Computed values

With r²SCAN, we obtain for substitutional Mn on the Ga site in α-GaN (spin-polarized, total moment 4 μB at charge state 0 and 5 μB at charge state -1) a configuration-coordinate difference ΔQ between the q = 0 and q = -1 equilibrium geometries of 1.16 amu^½ Å and a ΔR_max between charge states 0 and -1 of 0.15 Å.

With HSE, we obtain for oxygen vacancy near the a-SiO2/a-InGaZnO4 interface (model 2) (z = 1.2 Å into a-InGaZnO4 (z = 0 at interface 1), bonding neighbors: 1 In, 2 Zn) (remark: one site in one model; one charge is only metastable; the glass itself may hold the carrier; the defect moves or rebonds away from this site; a nearby site is lower; not converged with the cell's size; a lower structure may be missing; this method missed its lab check; includes rebonding) a configuration-coordinate difference ΔQ between the +2 and 0 charge states of 15.4 amu^½ Å.

With HISS, we obtain for a vacant Al site paired with substitutional Y on the Al site in w-AlN (total magnetization (μB): 2 for q = -1, 1 for q = -2, metastable minimum for q = -1) a configuration-coordinate difference ΔQ between the q = -1 and q = -2 equilibrium geometries of 1.59 amu^½ Å and a ΔR_max between charge states -1 and -2 of 0.12 Å.

With HISS, we obtain for Sn on Si's site next to interstitial Si in diamond cubic Si [Fd-3m] (net spin 0 μB at charge +2 and 1 μB at charge +1) (remark: one charge is never the lowest (negative U)) a configuration-coordinate difference ΔQ between the q = +2 and q = +1 equilibrium geometries of 2.77 amu^½ Å and a ΔR_max between charge states +2 and +1 of 0.46 Å.

With HISS, we obtain for substitutional vanadium on the Hf site in monoclinic HfO2 [#14] (spin-polarized, total moment 0 μB at charge state +1 and 1 μB at charge state 0) a configuration-coordinate difference ΔQ between the q = +1 and q = 0 equilibrium geometries of 3.28 amu^½ Å and a ΔR_max between charge states +1 and 0 of 0.30 Å.

Calculations on near-interface oxygen vacancy in a-Al2O3/a-InGa3Zn2O8 (a-Al2O3 side, 4.0 Å from interface 2, site with 3 Al nearest neighbors) with HSE (remark: one site in one model; one charge is only metastable; the defect moves or rebonds away from this site; a lower structure may be missing; this method missed its lab check; includes rebonding) yield a configuration-coordinate difference ΔQ between the +2 and 0 charge states of 18.4 amu^½ Å.

With HISS, we obtain for Nb on Ga's site in CuAu-I ordered InGaAs2 [P-4m2] (net spin 1 μB at charge +1 and 2 μB at charge 0) a configuration-coordinate difference ΔQ between the q = +1 and q = 0 equilibrium geometries of 1.52 amu^½ Å and a ΔR_max between charge states +1 and 0 of 0.06 Å.

With DD-r2SCAN, we obtain for substitutional Mn on the Si site in beta-Si3N4 [#176] (spin-polarized, total moment 3 μB at charge state 0 and 4 μB at charge state -1) a configuration-coordinate difference ΔQ between the q = 0 and q = -1 equilibrium geometries of 1.19 amu^½ Å and a ΔR_max between charge states 0 and -1 of 0.12 Å.

Calculations on missing N atom near the interface of a SiO2 film on GaN(1-100) (0.6 Å into GaN from interface no. 2, site having 3 Ga and 1 Si atoms as bonding partners) with HSE (remark: one site in one model; the defect moves or rebonds away from this site; this method missed its lab check; includes rebonding) yield a configuration-coordinate difference ΔQ between the +1 and -1 charge states of 15.2 amu^½ Å.

Calculations on an interstitial Ni atom in 4H-SiC (total magnetization (μB): 2 for q = +2, 1 for q = +1, metastable minimum for q = +1) with HISS yield a configuration-coordinate difference ΔQ between the q = +2 and q = +1 equilibrium geometries of 2.03 amu^½ Å and a ΔR_max between charge states +2 and +1 of 0.23 Å.

Calculations on substitutional Li on the Zr site in monoclinic ZrO2 (spin-polarized, total moment 1 μB at charge state -2 and 0 μB at charge state -3) with r²SCAN (remark: one charge is never the lowest (negative U)) yield a configuration-coordinate difference ΔQ between the q = -2 and q = -3 equilibrium geometries of 2.19 amu^½ Å and a ΔR_max between charge states -2 and -3 of 0.20 Å.

Calculations on Br on O's site in α-Al2O3 [R-3c] (net spin 0 μB at charge +5 and 1 μB at charge +4) with DD-r2SCAN (remark: it has rearranged away from the named sites; one charge is never the lowest (negative U); an unsure charge correction) yield a configuration-coordinate difference ΔQ between the q = +5 and q = +4 equilibrium geometries of 3.06 amu^½ Å and a ΔR_max between charge states +5 and +4 of 0.29 Å.